First-principles data

Calculations on the gas-phase reaction Al(Me-amd)Cl2 → AlCl2 + Me-amd (Me-amd: N,N'-dimethylacetamidinate) with a collision-limit estimate on CCSD(T)//PBE0-D3(BJ) with Lindemann falloff (remark: not checked against measurements; the program warned about an electronic state) yield a log10 of an upper bound on the rate constant in s⁻¹ at 300 °C, in 100 Pa of N2 of -29.1. With one-shot HSE06 on r2SCAN+rVV10 orbitals and geometries, we obtain for a freestanding Hf0.5Zr0.5O2 membrane with (010) faces and 6 cation layers, derived from the polar oIII polymorph (Pca2_1) (polar c axis, alternating Hf and Zr planes, 1×2 supercell, clean surfaces) (remark: this method missed its lab check; it may have no barrier to the lower form; only metastable; the k-mesh can miss a band edge) an ionization energy from the bulk VBM averaged over both surfaces of 8.48 eV. With r2SCAN+rVV10//rev-vdW-DF2, we obtain for CH3CCH_ads → CH2CCH_ads + H_ads on aluminum-terminated theta-phase CuAl2(001) (remark: the same calculation in rev-vdW-DF2 missed its lab check) a forward barrier Ea,fwd, referenced to the adsorbed reactant of 1.35 eV and an ETS − E(gas-phase reactant) of -1.10 eV. With HSE06 hybrid DFT, we obtain for an interstitial O atom in a stack of amorphous SiO2 between two Mo(110) electrodes, with 1.8 excess O atoms per nm² (interface #2, 1.4 Å from the electrode's outermost atomic layer, 8.9×10¹³/cm²) (remark: one site in one model; includes a wider rearrangement of the stack; only its sign was checked against measurements) a change in the barrier to electrons at the gate electrode (positive when the effective work function goes up) of 0.02 eV. Calculations on Al(C2H5)2I(a) → Al(C2H5)I(a) + C2H5(a), Al3Sc(111), Al/Sc termination with harmonic transition-state theory on RPBE//rev-vdW-DF2 (remark: an adsorbate has partly split) yield a lg(k_fwd/s⁻¹) at 200 °C of 4.5, a lg(k_fwd/s⁻¹) at 300 °C of 5.9 and a lg(k_fwd/s⁻¹) at 400 °C of 6.8. Calculations on the etch step (*O)2GeF2 + HCl(g) → (*O)GeClF2 + *OH (HCl breaking the Ge-O back bond; once the site has reacted with 1 HF; Ge in place of the reacting Si atom) on α-cristobalite SiO2 cut along the (101) plane and hydroxylated to 4.9 Q³ Si–OH groups per nm² (periodic slab with a lateral area of 1.63 nm²) with HSE06-D3(BJ)//r2SCAN+rVV10 (remark: r2SCAN+rVV10 missed its lab check on barriers) yield an activation barrier relative to the adsorbed reactants of 1.09 eV, an ETS (relative to separated reactants) of 0.68 eV and an Ea,rev of 1.15 eV. With r2SCAN-D4//ωB97X-D3(BJ), we obtain for the gas-phase dissociation AlMe2(OtBu) → AlMe(OtBu) + CH3 (remark: not checked against measurements) a dissociation energy at 0 K of 3.23 eV. Calculations on an interstitial iridium atom in beta-N4Si3 (spin magnetic moments of 1 and 0 μB in charge states -2 and -3, respectively, metastable in charge state -2) with HISS (remark: one charge is never the lowest (negative U)) yield a mass-weighted displacement ΔQ between charge states -2 and -3 of 3.59 amu^½ Å and a largest single-atom relaxation between charge states -2 and -3 of 0.26 Å. Calculations on an O atom (bonded to 2 In and 1 Ga; 3.49 Å from the defect) at interstitial H (charge -1; as H on metal; nearest metals Ga at 1.5 Å, Ga at 2.8 Å, Ga at 3.1 Å, Ga at 3.3 Å and In at 3.4 Å) in indium gallium oxide (amorphous, 1 In per 5 Ga) with HSE06 on r2SCAN geometries (remark: such values missed their lab check; a learned potential made the glass; usually not the lowest form at this charge) yield an oxygen-17 quadrupolar coupling C_Q of 3.46 MHz. With r2SCAN meta-GGA, we obtain for an O atom (bonded to 3 In and 1 Zn; 2.83 Å from the defect) at an O vacancy (charge +2; the missing O was bonded to 4 In; nearest metals In at 2.1 Å, In at 2.2 Å, In at 2.6 Å, In at 2.9 Å and In at 3.5 Å) in amorphous 2:1:1 indium-gallium-zinc oxide (remark: not checked against measurements; a learned potential made the glass; without the cell's charged background, about 0.2 eV higher per unit of positive charge; with the core hole its sign may differ) an O 1s binding energy shift in the initial-state approximation, relative to the O mean in the pristine film of 0.43 eV and a defect-induced initial-state shift in the O 1s binding energy of the same atom of 0.16 eV. With rev-vdW-DF2, we obtain for an ordered monolayer of the phosphonic acid C4H11O3P (R-PO(OH)2 → RPO3H* + ½ H2, R = butyl) on clean Ag(111) (coverage 4.63 molecules nm⁻², 1 per surface cell) (remark: not checked against measurements) a SAM formation energy per molecule vs the unfunctionalized surface and gas-phase precursor (negative if exothermic) of -1.29 eV, an area-normalised energy of reaction between the uncoated substrate and the vapour (negative when exothermic) of -6.0 eV/nm² and a φ (uncoated substrate) of 4.77 eV. With r2SCAN meta-GGA, we obtain for oxygen interstitial (O_i) in a-InGaZnO4 quenched at a rate of 3 K/ps (charge 0, as a peroxide ion, with O bonded to Ga at 2.02 Å, In at 2.22 Å, and O bonded to In at 2.16 Å, In at 2.24 Å) (remark: a learned potential made the glass) a bond distance R_O–O of 1.482 Å, a wavenumber of the highest harmonic normal mode of the defect in a frozen host of 874 cm^-1 and a Bader charge averaged over those O atoms of -0.70 e. Calculations on MoO(OH)(ads) → MoO(ads) + OH(ads) on hexagonal MoSi2(10-11) (Si termination) with optB88-vdW//rev-vdW-DF2 (remark: the same calculation in rev-vdW-DF2 missed its lab check; the barrier may be far too high, as the path may not begin at the reactant's lowest pose) yield a forward barrier Ea,fwd, referenced to the adsorbed reactant of 1.10 eV. Calculations on the gas-phase EI fragmentation pathway Sb(CF3)Cl2 + e⁻ → [SbCl2]⁺ + CF3 + 2e⁻ with CCSD(T)//ωB97X-D3(BJ) (remark: not checked against measurements) yield a 0 K thermochemical limit for the reaction of 10.57 eV. With DFT (PBEsol), we obtain for polar orthorhombic (Pca21) Hf0.5Zr0.5O2 with Ni on 9.38% of the cation sites and compensating vacancies on 4.69% of the O sites (σ = 0, Zr15Hf14Ni3O61 SQS (one configuration), monodomain, direction 1 = longest axis, direction 3 = +P defined from the fluorite structure) (remark: not checked against measurements; the gap is narrow, which makes responses unsure) a d33 piezoelectric coefficient of -2.1 pm/V, a d31 piezoelectric coefficient of 0.5 pm/V, a d32 piezoelectric coefficient of -1.6 pm/V, a d15 piezoelectric coefficient of 0.9 pm/V, a d24 piezoelectric coefficient of 19.3 pm/V and a thin-film piezoelectric coefficient d33,f along c, substrate-clamped of -2.61 pm/V. With r2SCAN meta-GGA, we obtain for La/Mo co-substituted Pca2₁ HfO2 (La on 12.5% of cation sites, Mo on 6.25% of cation sites) (stress-free, Hf26La4Mo2O64 SQS supercell, one configuration) (remark: not checked against measurements) a calculated energy gap (counting any defect levels) of 2.13 eV. With transition-state theory on rev-vdW-DF2//r2SCAN+rVV10, we obtain for the reaction O-[C6H15Si]* + MoCl5 → O-MoCl4* + [C6H15Si]Cl at a full inhibitor layer of butyl(dimethylamino)dimethylsilane (bound by SiMe2(nBu)(NMe2) + H* → SiC6H15* + C2H7N; 2.7 per nm²) on a-Al2O3 with an OH site density of 7.2 sites/nm² (1.11 nm² slab cell, gas phase at 10 Pa) (remark: not checked against measurements; an unconfirmed saddle; one patch of a glass that a learned potential made; the separated products may be too high; the slab has a lower form; with estimated vibrations) a base-10 logarithm of the per-site net rate in s⁻¹ at 250 °C, assuming no competing reactions of -15.3, a base-10 logarithm of the per-site net rate in s⁻¹ at 400 °C, assuming no competing reactions of -12.4 and a base-10 logarithm of the per-site net rate in s⁻¹ at 550 °C, assuming no competing reactions of -10.6. With r2SCAN meta-GGA, we obtain for an O atom (bonded to 2 In and 1 Ga; 2.41 Å from the defect) at interstitial H (charge -1; as a hydroxyl; nearest metals In at 2.4 Å, In at 2.7 Å, In at 2.7 Å, In at 2.8 Å and In at 3.0 Å) in indium gallium oxide (amorphous, 1 In per 2 Ga) (remark: such values missed their lab check; a learned potential made the glass; it may ionize in a larger cell; metals trap two of the electrons, and in HSE06 such forms are almost never as stable as charge +1; includes a lasting rearrangement of the glass) an oxygen-17 quadrupolar coupling C_Q of 5.54 MHz and a ηQ of 0.40. Calculations on orthorhombic CaIn4Rh (Pmma) (r2SCAN-relaxed structure, b < c < a) with HSE06 hybrid DFT yield a product of bulk resistivity and electron mean free path for current along a, with constant mean free path of 41.4 ×10⁻¹⁶ Ω m², a ρλ along the b axis at constant λ of 19.8 ×10⁻¹⁶ Ω m², a product of bulk resistivity and electron mean free path for current along c, with constant mean free path of 35.1 ×10⁻¹⁶ Ω m² and a resistivity-mean free path product ρλ in the constant-λ approximation (from the orientationally averaged conductivity) of 29.1 ×10⁻¹⁶ Ω m². Calculations on gaseous Ru(PH3)⁺ (cation of: (phosphine)ruthenium) with ωB97M-V//ωB97X-D3(BJ) yield a spin multiplicity of the lowest electronic state of 4. Calculations on the reaction H2S(g) → SH* + H* (dissociative adsorption; SH goes to the In atom and H to the P atom) at two top atoms that surface each other across a trough (bare In and bare P) on clean InP(110) (1.47 nm² cell) with rev-vdW-DF2//r2SCAN+rVV10 (remark: r2SCAN+rVV10 missed its lab check on barriers) yield an energy barrier relative to the adsorbed reactants of 0.19 eV, an energy of the transition state with respect to the infinitely separated reactants of -0.63 eV and an Ea,rev of 0.22 eV. Calculations on the gas-phase reaction CF4 → CF3 + F with ωB97M-V//PBE0-D3(BJ) yield a bond dissociation enthalpy at 298 K of 544.7 kJ mol⁻¹, a free energy change ΔG for the reaction at 298 K, 1 bar of 496 kJ mol⁻¹, a free energy change ΔG for the reaction at 500 K, 1 bar of 463 kJ mol⁻¹ and a free energy change ΔG for the reaction at 700 K, 1 bar of 430 kJ mol⁻¹. Calculations on one Sb atom on free-standing monolayer 1H-WSe2 with O in place of one Se of the upper face with r2SCAN+rVV10 (remark: this method missed its lab check) yield a binding energy at the most stable site, relative to the free atom (positive = bound) of 0.39 eV, a saddle-point energy for permeation relative to the free atom of 4.92 eV, an energy change on moving one Sb atom from the bulk to its most stable site of 2.40 eV, a transition-state energy for passing through the sheet, relative to bulk Sb of 7.71 eV, a ΔE_min (ref. adatom on pristine sheet) of -0.14 eV and an energy relative to an adatom on the pristine sheet at the transition state for passing through of 5.17 eV. With HSE06 hybrid DFT, we obtain for Mn on Si's site in zinc-blende SiGe (F-43m) (an ordered alloy, net spin 4 μB at charge -1 and 5 μB at charge -2) a mass-weighted displacement ΔQ between charge states -1 and -2 of 1.83 amu^½ Å and a largest single-atom relaxation between charge states -1 and -2 of 0.09 Å. Calculations on the gas-phase DEA reaction Si(O)H + e⁻ → SiH⁻ + O with CCSD(T)//ωB97X-D3(BJ) (remark: not checked against measurements) yield a 0 K thermochemical limit for the reaction of 4.72 eV. With r2SCAN+rVV10, we obtain for interstitial S inside the layer in free-standing monolayer WSSe (Janus 2H) (remark: the same atoms are lower as another defect; such values missed their lab check) an acceptor ionization energy (-1/0) of 2.16 eV, an Ec − ε(-1/0) of -0.31 eV, an ε(0/-1) − E_vac of -3.50 eV, an ε(-2/-1) − Ev of 2.33 eV, an Ec − ε(-2/-1) of -0.48 eV and an ε(-1/-2) − E_vac of -3.34 eV. With LAK on r2SCAN geometries, we obtain for a Ga atom (bonded to 5 O; to 4 O without the defect; 2.45 Å from the defect) at interstitial H (charge -1; as a hydroxyl; nearest metals Zn at 2.3 Å, Ga at 2.4 Å, Ga at 2.4 Å, In at 2.8 Å and In at 3.2 Å) in amorphous 1:3:2 indium-gallium-zinc oxide (remark: such values missed their lab check; a learned potential made the glass; metals trap two of the electrons, and in HSE06 such forms are almost never as stable as charge +1; includes a lasting rearrangement of the glass; the sign means little, as η is near 1) a ⁷¹Ga quadrupolar coupling constant C_Q of -15.8 MHz. With B3LYP-D4/C-PCM with 12 explicit outer waters, we obtain for N2H5⁺ dissolved in water (singlet, protonated at amine N; ligand, in any protonation state: hydrazine) a mean count of donated hydrogen bonds to outer-sphere water of 4 and an average number of H-bonds accepted from outer-shell waters of 1. Calculations on the reaction [Y(H2O)8]³⁺ + HO2⁻ ⇌ [Y(HO2)(H2O)6]²⁺ + 2 H2O in aqueous solution (ligand, in any protonation state: peroxide) with ωB97M-V/SMD//B3LYP-D4 with 12 explicit outer waters (remark: this method missed its lab check; the method's mean absolute error on like measurements is 1.8 log units) yield a log K for binding at 25 °C of 4.9 and a standard Gibbs free energy of reaction at 25 °C of -27.9 kJ mol⁻¹. Calculations on the gas-phase dissociative ionization e⁻ + AlH2(SMe) → AlH(SMe)⁺ + H + 2 e⁻ with r2SCAN-D4//ωB97X-D3(BJ) (remark: not checked against measurements) yield a 0 K thermochemical limit for the reaction of 10.44 eV. Calculations on Co adatom on bare TiN(111), Ti-terminated with transition-state theory on r2SCAN+rVV10 with rev-vdW-DF2's prefactor (remark: this method missed its lab check on barriers; functionals disagree on its spin; the slab's magnetism may be an artefact; only a scale, as the barrier is under 3 kT) yield an adatom hop rate per path along the easy diffusion direction at 250 °C of 1.5e+11 s⁻¹ and an adatom hop rate per path along the easy diffusion direction at 400 °C of 2.7e+11 s⁻¹. Calculations on cubic HgTl (Pm-3m) with PBEsol + Boltzmann transport with electron-phonon scattering (remark: the same calculation in r2SCAN missed its lab check; the phonons aren't converged) yield a ρph(295 K) of 33.9 μΩ cm and an electron mean free path at 295 K, ρλ/ρph of 2.48 nm.